Simulation summary

Tl2CdGeSe4 (I-42m, No. 121), (001) surface, d_slab = 16.7 Å; r2SCAN (remark: doubtful); work function Φ: 5.41 eV
RuIr3 (P6_3/mmc, No. 194), (0001) surface, d_slab = 10.9 Å; SG4; work function Φ: 5.44 eV
LaYIrGa (Amm2, No. 38), (010) surface, d_slab = 4.2 Å; BEEF-vdW; work function Φ: 2.63 eV
MgRh4Ge6 (I-42m, No. 121), (001) surface, d_slab = 13.6 Å; HSE06 (remark: doubtful); work function Φ: 5.12 eV
Hf2C (R-3m, No. 166), (10-11) surface, d_slab = 11.1 Å; PBEsol; work function Φ: 3.37 eV
ScZrPtPd, (110)-oriented film, film thickness ~9 Å; rVV10; work function Φ: 3.90 eV
Nb5Ge (Cmmm, No. 65), (010) surface, d_slab = 20.3 Å; r2SCAN; work function Φ: 4.86 eV
NbPt2Pd6 (C2/m), (100) surface, 11.1 Å film; r²SCAN+SOC; work function Φ: 4.69 eV
TiAlN2 (R-3m, No. 166), (11-20) surface, d_slab = 8.7 Å; TM; work function Φ: 3.88 eV
Zr2Pd4ZnAl (P-3m1, No. 164), (10-10) surface, d_slab = 11.1 Å; HSE06; work function Φ: 3.76 eV
Sr6Pt2Au (P-31m, No. 162), (11-20) surface, d_slab = 14.8 Å; HSE06; work function Φ: 2.58 eV
BiTeS (C2/m, No. 12), (010) surface, d_slab = 6.4 Å; rMS-RPBEl; work function Φ: 3.94 eV
SrNbIr (P4/nmm), (100) surface, 11.3 Å film; LDA; work function Φ: 3.42 eV
Y4AlSe2 (Cmcm, No. 63), (010) surface, d_slab = 13.2 Å; r2SCAN; work function Φ: 2.98 eV
Y8InSe4 (I4/m, No. 87), (101) surface, d_slab = 3.8 Å; HSE06; work function Φ: 3.26 eV
ZrIrGa2 (Cmcm, No. 63), (001) surface, d_slab = 12.8 Å; PBEsol; work function Φ: 4.31 eV
Nb6CN2, (10-10)-oriented film, ~9 Å thick, indexed on the ordered crystal's axes; optPBE-vdW; work function Φ: 3.91 eV
SrSc4Ni5 (P4/mmm, No. 123), (110) surface, d_slab = 9.0 Å; r2SCAN; work function Φ: 3.09 eV
HfCuGeSi (P4/nmm, No. 129), (101) surface, d_slab = 10.3 Å; HSE06; work function Φ: 4.93 eV
SrAg5In (I-4m2, No. 119), (100) surface, d_slab = 3.6 Å; vdW-DF-C09; work function Φ: 4.16 eV
V3Ga2 (P4/mbm), (100) surface, 9.8 Å film; BEEF-vdW; work function Φ: 4.52 eV
ScAl2Si (I-4m2, No. 119), (100) surface, d_slab = 9.7 Å; optB88-vdW; work function Φ: 3.97 eV
Ba4Sr2Ca3 (C2/m, No. 12), (010) surface, d_slab = 4.7 Å; HSE06; work function Φ: 2.39 eV
TaSiP, (100)-oriented film, film thickness ~8 Å, plane indexed on the ordered lattice, Nb replacing the outermost Ta atoms; HSE06; work function Φ: 4.70 eV